Computed values

When the reaction HfCp(NMe2)3 → Hf(C5H5)(NMe2)2* + NMe2* (HfCp(NMe2)3 = (cyclopentadienyl)tris(dimethylamido)hafnium) at a full inhibitor layer of 2,2,6,6-tetramethyl-3,5-heptanedione (enol) (bound by Hthd → C11H19O2* + ½ H2; 1.9 per nm²) on bare Ru(0001) (1.57 nm² cell, gas at 10 Pa) is calculated with transition-state theory on rev-vdW-DF2//r2SCAN+rVV10 (remark: not checked against measurements; from a constrained structure, not a true saddle; the final products' energy is unknown; the inhibitors move aside, over an unknown barrier; with estimated vibrations), the log10(r_net / s⁻¹) per site at 150 °C, competing reactions neglected is -54.4, the log10(r_net / s⁻¹) per site at 250 °C, competing reactions neglected is -45.3 and the log10(r_net / s⁻¹) per site at 350 °C, competing reactions neglected is -39.1. We ran DD-PBE0 on HSE06 geometries on a ruthenium interstitial defect in m-HfO2 (charge +1, spin 1/2, about Ci symmetry, nucleus: Hf with 7 O at 2.04 to 2.24 Å, 7.03 Å from the atom with the most spin, mean of 2 alike) and found that its spin-up minus spin-down electron count in the atom's Voronoi cell is 0.000 electrons. When the gas-phase dissociative electron attachment e⁻ + AlHEt2 → AlHEt⁻ + C2H5 is calculated with ωB97M-V//ωB97X-D3(BJ) (remark: not checked against measurements), the minimum energy thermochemically required for the reaction at 0 K is 2.29 eV. When an antimony atom occupying a gallium lattice site in ZnGaInO4 (P2/m) (Ga and Zn ordered in rows, charge +1, spin 1/2, about Cs symmetry, nucleus: Zn with 4 O at 1.95 to 2.03 Å, 3.25 Å from the atom with the most spin, mean of 2 alike) is calculated with DD-PBE0 on HSE06 geometries (remark: this charge is never the stable one; the isotropic part lacks core polarization), the ⁶⁷Zn isotropic hyperfine interaction A_iso is 5.96 MHz and the b(⁶⁷Zn) (hyperfine convention A∥ = a + 2b) is 0.21 MHz. When WCl5* on Si-terminated t-WSi2(112) is calculated with optB88-vdW//rev-vdW-DF2 (remark: the same calculation in rev-vdW-DF2 missed its lab check on binding energies), the G_ads (harmonic), 10 Pa, 200 °C is -1.44 eV, the G_ads (harmonic), 10 Pa, 300 °C is -1.15 eV and the G_ads (harmonic), 10 Pa, 400 °C is -0.87 eV. When H_i in a-In-Zn-O (In:Zn = 2:1) (charge -1, as a hydroxyl whose O is bonded to In at 2.19 Å, In at 2.28 Å, In at 2.32 Å, with the next O 2.09 Å from H) is calculated with DFT (r2SCAN) (remark: a learned potential made the glass; this method's wavenumbers just missed their lab check), the harmonic O–H stretch wavenumber is 3540 cm^-1, the d(O–H) is 0.978 angstrom and the net atomic charge of H from Bader analysis is 0.59 e. When rutile TiO2 with 2 Al_Ti and 1 V_O per 8-f.u. cell (lowest arrangement found, (001) film at -1% biaxial strain, space group Cm, the ideal rutile cell's axes a ≤ b, single domain at 0 K and fixed strain) is calculated with DFT (PBEsol) (remark: the same calculation in r2SCAN+rVV10 missed its lab check; r2SCAN+rVV10 missed a lab check of how strain shifts anatase's soft mode; undoped rutile TiO2 comes out much too soft), the field-induced polarization perpendicular to the film at 1 MV/cm, for the softer field polarity is 6.75 μC/cm2 and the volumetric energy storage density (ESD) at 1 MV/cm across the film thickness in the softer bias polarity is 3.38 J/cm³. We ran r2SCAN+rVV10 on the reaction N-H* + Ru(EtCp)(NC4H4) → N-Ru(EtCp)* + pyrrole (Ru(EtCp)(NC4H4) = (ethylcyclopentadienyl)(pyrrolyl)ruthenium) at a full inhibitor layer of acetylacetone (enol) (bound by Hacac + NH2* → C5H7O2* + NH3; 3.4 per nm²), less one molecule per cell, on non-crystalline Si3N4 with 4.3 surface NH2 and 4.3 surface NH per square nanometer (1.16 nm² cell) (remark: not checked against measurements; its edge-sharing tetrahedra may be unusually reactive; one patch of a glass that a learned potential made; the slab has a lower form) and found that its saddle-point energy relative to the isolated reactants is 1.67 eV, its activation energy from the adsorbed state is 2.54 eV, its ΔE‡ shift of the TS level by the inhibitor (inhibited − uninhibited, best site on each) is 1.39 eV, its energy of the adsorbed products relative to the separated reactants is 1.24 eV and its overall energy change of reaction from isolated reactants to isolated products is 2.04 eV. We ran r2SCAN+rVV10 on Ti-doped wurtzite Al0.67Sc0.33N with Ti on 6.25% of cation sites and charge-compensating vacancies on 2.08% of cation sites (stress-free, one quasi-random Al28Sc16Ti3N48 cell, uniform polarization reversal through the layered hexagonal structure) (remark: not checked against measurements) and found that its barrier height for polarization switching is 42.7 meV per formula unit, its energy of the switched state referenced to the as-built state, dopants staying on the same sites is 10.1 meV per formula unit and its half of the polarisation reversal 2P_s along the c-axis is 90.4 μC/cm2. When interstitial Ni in CaF2 (Fm-3m) (in the growth that favours it most, with chemical potentials relative to the elements of 0 eV for Ni) is calculated with r2SCAN with HSE06 band edges (remark: a lower state may be missing; an unsure finite-size correction; not checked against measurements), the E_f(q = +3, E_F = E_VBM) is -6.68 eV and the E_f(q = +2, E_F = E_VBM) is -5.99 eV. When the Σ25 (430)[001] symmetric tilt grain boundary in fcc Rh is calculated with PBEsol + Landauer transport (remark: the same calculation in r2SCAN missed its lab check), the areal resistance is 0.193 fΩ m², the mean electron reflection probability is 30.9 % and the G/A (Landauer) is 1.604 ×10¹⁵ S/m². When a boron atom occupying a carbon lattice site in 4H-SiC (4H polytype, charge -1, on the C site with 4 Si at 1.89 Å, atom: B with 4 Si at 1.91 Å, part of the defect) is calculated with DFT (r2SCAN), the net Bader charge on B in the ground state is -2.62 e.